When AuLiAsCl (Pmmn, No. 59) is calculated with GGA-PBEsol, the a is 4.757 Å, the lattice constant b is 4.761 Å, the c-axis length is 6.958 Å, the crystal density is 6.623 g/cc, the average nearest-neighbor distance ⟨dNN⟩ is 2.478 Å and the shortest interatomic contact is 2.408 Å.
We ran GGA-PBE on Sr substituting for Ba (13-fold site) in Ba5Si3 (P4/ncc) (1 in 20) and found that its a is 8.476 Å, its c-axis length is 16.71 Å, its mean dopant-site bond length (CN = 13) is 3.739 Å and its ΔV_atom/V_atom is -0.728 %.
When a (110) film of Fe (about 11 Å thick) is calculated with GGA-PBEsol (remark: doubtful), the a is 2.406 Å, the lattice constant b is 3.403 Å, the average nearest-neighbor distance ⟨dNN⟩ is 2.329 Å and the thickness excluding van der Waals radii is 9.365 Å.
When Sn substituting for Al (next to 4 As) in Al5P2As3 (I-4m2) (1 in 15) is calculated with r2SCAN meta-GGA, the a is 3.972 Å, the c-axis length is 28.14 Å, the mean dopant-site bond length (CN = 4) is 2.635 Å and the ΔV_atom/V_atom is 1.491 %.
We ran GGA-PBEsol on Ti substituting for W (next to 2 C and 4 N) in Nb2W2CN3 (Pm) (1 in 6) and found that its a is 5.664 Å, its lattice constant b is 2.907 Å, its c-axis length is 5.777 Å, its mean dopant-site bond length (CN = 6) is 2.199 Å and its ΔV_atom/V_atom is -0.394 %.
We ran r2SCAN meta-GGA on AuNiSn (I4/mmm) and found that its a is 4.064 Å, its c-axis length is 12.56 Å, its crystal density is 11.98 g/cc, its average nearest-neighbor distance ⟨dNN⟩ is 2.680 Å and its shortest interatomic contact is 2.662 Å.
We ran GGA-PBE on the O_N defect in ordered Sc₀.₅Ga₀.₅N (R-3m, No. 166) (sublattice concentration 1/14) and found that its a is 3.132 Å, its c-axis length is 15.07 Å, its mean dopant-site bond length (CN = 6) is 2.273 Å and its ΔV_atom/V_atom is 0.174 %.
When Sb substituting for Se in Al2TeSe (P63mc) (1 in 8) is calculated with r2SCAN+D3(BJ), the a is 3.955 Å, the c-axis length is 16.73 Å, the mean dopant-site bond length (CN = 3) is 2.613 Å and the ΔV_atom/V_atom is 0.784 %.